Simulation summary

interstitial F at the (211) twin boundary in θ-CuAl2, 0.74 nm² per solute atom / RPBE (remark: not checked against measurements) / segregation energy of the most favorable segregation site, with respect to an interstitial site in bulk CuAl2 (negative for binding): -0.38 eV
interstitial B at the metastable form of the coincidence interface of Al-terminated θ-CuAl2(001) with N-terminated WC-type TaN(0001), most stable interstitial site, one solute atom per 1.08 nm², matched at 3:15 surface cells, rotated by 15°, TaN strained by 0.1% and -3.7% / r2SCAN meta-GGA (remark: not checked against measurements; an idealized interface, with no sites tried inside the TaN; the clean interface may be only metastable; a lower structure may exist) / ΔE_seg (bulk interstitial reference in CuAl2, negative = segregation favored): -0.43 eV
interstitial O at the coincidence interface of Al-terminated θ-CuAl2(001) with two sheets of graphene, interfacial area of 1.08 nm² per solute, 3:20 surface-cell matching, rotated 15°, strains of 3.5% and -0.4% applied to the graphene / RPBE+D4 (remark: not checked against measurements; an idealized interface, with no sites tried inside the graphene) / segregation energy of the most favorable segregation site, with respect to an interstitial site in bulk CuAl2 (negative for binding): -0.64 eV